crystal, system, theory, result
Be-doped orthorhombic Pbcn Hf0.5Zr0.5O2 with 3.12% of cation sites doped and charge-compensating O vacancies on 1.56% of O sites, "cell and ions relaxed to zero stress, single Zr16Hf15BeO63 SQS cell", r²SCAN+rVV10, mean Bader charge on Be atoms 1.76 e; mean Bader charge on Hf atoms 2.73 e; mean Bader charge on Zr atoms 2.70 e; mean Bader charge on O atoms -1.36 e
scission of surface-bound Al(CH3)Cl2 into surface-bound AlCl2 and CH3 on Cu(111), -, harmonic transition-state theory on RPBE//rev-vdW-DF2, "log10 of the rate constant of the forward reaction in s⁻¹ at 200 °C 4.6; log10 of the rate constant of the forward reaction in s⁻¹ at 300 °C 6.0; log10 of the rate constant of the forward reaction in s⁻¹ at 400 °C 7.0; log10 of the reverse rate coefficient in s⁻¹ per surface site at 300 °C, for unit coverages of the reacting species 10.3; log₁₀ of the surface reaction probability per collision from the gas phase at 300 °C -9.9"